Simulation summary

VV (q = 0) in 3C-SiC with one back Sn and strain components (−2%, +0.2%, −2%) by PBE spin-spin tensor -> zero-field splitting D 1550 MHz, rhombic splitting E 32.1 MHz